Simulation summary

With r2SCAN, we obtain for SrYPt2As2 (P63/mmc) a Drude plasma frequency of 3.89 eV, a r.m.s. Fermi speed of 6.42 ×10⁵ m/s, a ρ_0λ product of 23.0 ×10⁻¹⁶ Ω m², a min. plasma freq. of 1.46 eV, a max. plasma freq. of 4.66 eV and a figure of merit ρλ along the optimal transport axis of 17.2 ×10⁻¹⁶ Ω m².